DFT results

According to HSE06, Se_Si at the TiSi(101)/Si(001) interface (at a coverage of 1.69 × 10¹⁴ atoms cm⁻²) (remark: a nearly equal site gives another shift; an idealized interface; the same calculation in r2SCAN failed its lab check) has an electron SBH of 0.59 eV and a Schottky barrier height to p-type material, φ_Bp of 0.57 eV.

According to r2SCAN with HSE06 band edges, Cr on CdZnTe2(110) (remark: this method failed a lab check: a barrier's change between two contacts on one III–V crystal; this method failed a lab check: a barrier's change between two nitrides or other such compounds on Si or Ge) has a Schottky barrier Φ_n of 0.47 eV and a Schottky barrier Φ_p of 1.01 eV.

At the r2SCAN+rVV10 with HSE06 band edges level, the hexagonal LiPd(10-11)/cubic La2Hf2O7(110) interface (remark: this method failed a lab check: a barrier's change between two metals on one substrate) shows a Schottky barrier Φ_n of 1.83 eV and a Schottky barrier Φ_p of 4.07 eV.

According to r2SCAN with HSE06 band edges, NiSi2 on Si(001), with segregated Sb (remark: this method failed its lab check) has a Schottky barrier Φ_n of -0.08 eV and a Schottky barrier Φ_p of 1.20 eV.

At the r2SCAN+rVV10 with HSE06 band edges level, Pmmn Cu3Al(001) on F-43m GaP(110) (remark: this method failed a lab check: a barrier's change between two metals on one substrate) shows a Schottky barrier Φ_n of 1.24 eV and a Schottky barrier Φ_p of 0.97 eV.

According to r2SCAN with HSE06 band edges, ScNiGa2 on a diamond(111) substrate (remark: this method failed its lab check) has a Schottky barrier Φ_n of 4.04 eV and a Schottky barrier Φ_p of 1.25 eV.

According to r2SCAN with HSE06 band edges, Nb3Au on a F-terminated diamond(001) substrate (remark: this method failed its lab check) has a Schottky barrier Φ_n of 0.55 eV and a Schottky barrier Φ_p of 4.74 eV.

According to r2SCAN+rVV10 with HSE06 band edges, the Bi(0001)–1L-MoSi2N4 interface (remark: this method failed a lab check: a barrier's change between two contacts, against spectra) has a Schottky barrier Φ_n of 0.203 eV and a Schottky barrier Φ_p of 2.174 eV.